Crystal & Method & Valence band discontinuity ΔE_v (positive if higher in GaN) [eV] & Conduction band discontinuity ΔE_c (positive if higher in GaN) [eV] \\
\hline
GaN(110) [F-43m]/SnO2(110) [P42/mnm] heterointerface & r²SCAN+rVV10 with HSE06 band edges & 2.21 & 2.36 \\